When a neutral vacancy on the aluminum sublattice in tetragonal Ag6InAl (P4/mmm) (32-atom cell, from the pure elements) is calculated with PBEsol, the formation energy is 1.13 eV.
When monoclinic RbKAgAs (P21/m) is calculated with PBEsol, the formation energy is -0.36 eV/atom.
We ran PBEsol+DMFT on a (110)-oriented surface of tetragonal TaRu3Al2 (P4/mmm) (4.3 Å film) and found that its largest lasting moment of a d shell in the paramagnet is 0.463 μB, its largest instantaneous moment of a d shell is 1.549 μB and its mass enhancement of the quasiparticles is 1.284.
When a fluorine substitutional on sulfur in monoclinic AgHS (C2/m) (1 in 16) is calculated with r2SCAN+D3(BJ), the substitution energy is -0.36 eV.
When Ag substituting for Cu (site 1 of 4) in Ni3Cu4 (R3m) (25% Ag) is calculated with TM, the density of states within about 0.4 eV of the Fermi level is 0.836 states/eV per atom, the spin polarisation near the Fermi level is -42.16 %, the net spin moment of the cell is 1.309 μB and the largest spin moment on one atom is 0.615 μB.
We ran HSE06 on a (010)-oriented surface of monoclinic Sc6Ge2PTe3 (C2/m) (17.7 Å film) and found that its calculated band gap is 0.00 eV.
When Ti3WCo2 (P4/mmm) is calculated with r2SCAN, the lattice constant a is 3.040 Å and the lattice constant c is 9.053 Å.
When monoclinic La3BiTe2 (C2/m) is calculated with r2SCAN, the bulk modulus is 55 GPa.
When neutral antisite tantalum on the europium sublattice in tetragonal EuTa2O6 (P4/mmm) (36-atom cell, from the pure elements) is calculated with HSE06 (remark: doubtful: it includes the strain energy of another functional's geometry), the formation energy is 7.15 eV.
When a ruthenium substitutional on osmium (site 2 of 2) in orthorhombic osmium disilicide (Cmce) (1 in 8) is calculated with rVV10 (remark: doubtful: it includes the strain energy of another functional's geometry), the substitution energy is -0.23 eV.
We ran HSE06 on a (010)-oriented surface of orthorhombic cadmium(II) telluride (Pbca) (18.4 Å film) and found that its calculated band gap is 2.03 eV. Measurements on bulk CdTe (cubic, F-43m) find a band gap of 1.45 eV.
When a (110)-oriented surface of tetragonal NbRu2Al (P4/mmm) (8.7 Å film) is calculated with LDA (remark: doubtful: it includes the strain energy of another functional's geometry), the surface energy is 2.61 J/m2.
We ran r2SCAN on a chlorine substitutional on oxygen (site 5 of 5) in orthorhombic MgSn2O5 (Cmc21) (5% Cl) and found that its lattice constant a is 3.925 Å, its lattice constant b is 10.51 Å, its lattice constant c is 10.60 Å, its mean distance from the doped site to its 3 nearest neighbours is 2.514 Å and its change in volume per atom is 5.059 %.
When a (001)-oriented surface of tetragonal Y4Ga2N (I4/mmm) (22.3 Å film) is calculated with HSE06 (remark: doubtful: it includes the strain energy of another functional's geometry), the surface energy is 0.73 J/m2.
When tetragonal Cu8Ni4In3Sn (I4mm) is calculated with PET-OMat-S (machine-learned potential), the shear modulus (Hill average) is 38.05 GPa, the Young's modulus (Hill average) is 103.7 GPa, the highest zone-centre vibration of the computed cell is 228.8 cm⁻¹, the energy of mixing from Cu2NiSn and Cu2NiIn in the P4/nmm structure is -1.360 meV/atom, the Poisson's ratio (Hill average) is 0.363 and the longitudinal speed of sound in a polycrystal is 4.421 km/s.
We ran TASK on a (001)-oriented surface of beta-potassium tetrahydridoborate (13.0 Å film) and found that its ionization energy is 7.10 eV.
When a (110)-oriented surface of tetragonal SrCa2Zn3 (P4/mmm) (10.4 Å film) is calculated with r2SCAN+rVV10, the surface energy is 0.78 J/m2.
When trigonal InGa3N2As2 (P3m1) is calculated with r2SCAN, the shear modulus (Hill average) is 40.01 GPa, the Young's modulus (Hill average) is 104.7 GPa, the elastic constant C11 is 138.2 GPa, the elastic constant C12 is 58.86 GPa, the elastic constant C13 is 59.30 GPa and the elastic constant C33 is 196.5 GPa.
When cubic Sr4O3 (P-43m) is calculated with PBEsol, the longitudinal speed of sound in a polycrystal is 4.135 km/s, the transverse speed of sound in a polycrystal is 1.956 km/s and the elastic Debye temperature is 221.6 K.
When a (110)-oriented surface of monoclinic Mg3Pb4Se7 (C2/m) (8.0 Å film) is calculated with vdW-DF2 (remark: doubtful: it includes the strain energy of another functional's geometry), the surface energy is 0.29 J/m2.
When tetragonal Ba4Zn (I4/m) is calculated with r2SCAN, the volume is 50.9 Å³/atom.
We ran r2SCAN on neutral antisite silicon on the germanium sublattice (next to 1 Ge, 1 Si and 2 Sn) in triclinic Sn5Ge2Si9 (P1) (32-atom cell) and found that its mean outward shift of the defect site's first shell of neighbours is -0.033 Å and its largest shift of a host atom is 0.039 Å.
When Zn2Hg2STe3 (Cm) is calculated with PBEsol, the volume is 28.9 Å³/atom.
We ran PBEsol on Cr4Ga (I4/m) and found that its elastic constant C33 is 412.4 GPa, its elastic constant C44 is 135.4 GPa, its Poisson's ratio (Hill average) is 0.281, its longitudinal speed of sound in a polycrystal is 7.187 km/s, its transverse speed of sound in a polycrystal is 3.964 km/s and its elastic Debye temperature is 580.6 K.